Simulation summary

Experimentally, Ge (Fd-3m) has a shear modulus of 52 GPa (300 K), a Young's modulus of 133 GPa (polycrystal, 298 K), a C11 of 129 GPa (cubic, single crystal, 298 K), a C12 of 48.8 GPa (diamond structure, elastic wave velocity), a C44 of 68 GPa (cubic) and a Poisson's ratio of 0.27 (diamond, 300 K). According to rev-vdW-DF2, germanium (Ge) has an arithmetic mean of the Voigt and Reuss shear moduli of 40.04 GPa, a Young's modulus (Voigt–Reuss–Hill average) of 98.25 GPa, an elastic constant C$_{11}$ of 100.4 GPa, an elastic constant C$_{12}$ of 39.69 GPa, an elastic constant C$_{44}$ of 48.18 GPa and a Poisson's ratio (Voigt–Reuss–Hill average) of 0.227.